Computed values

Q: What does r2SCAN+D3(BJ) give for CaFCl (No. 129) (in the unit cell of SrFCl) (remark: without LO-TO splitting)?
A: The maximum zone-center phonon frequency (no LO-TO splitting) is 307 1/cm.